DFT results

K2SCl6 [Fm-3m] | TPSS | electron effective mass 0.59 m_e
Fe3Al, (10-10) film, about 9 Å thick ({10-10} on the underlying hexagonal axes), with Ni for the outermost Fe | r2SCAN | magnetic moment 1.65 μB/atom
Fe5Al6 [Immm] | PBEsol | volume 12.5 Å³/atom
Rb2AcLaS4 [P2/m], As substituting for S (next to 2 Ac, 1 La and 3 Rb), 1 in 16 | r2SCAN+D4 | theoretical widest gap near the Fermi level 1.626 eV | theoretical gap between filled and empty levels 0.540 eV